Computed values

r2SCAN with HSE06 band edges gives C on O's site in Sr4Cu2O7 (P21/c) (site 4e at 0.0 0.51 0.77, in equilibrium with the phases into which the crystal would decompose) (remark: further charges may be stable) a ΔEf(q = +2) with the Fermi energy at the VBM of 4.79 eV.
HSE06 predicts that Sr on Zr's site next to interstitial F in monoclinic ZrO2 (P21/c) (remark: Sr_Zr–F_i can rearrange into a lower defect; F_i can rearrange into a lower defect) has a pair binding energy for Sr_Zr (q = -2) + Fᵢ (q = -1) -> (Sr_Zr–Fᵢ) (q = -3) (> 0 is attractive) of 0.35 eV.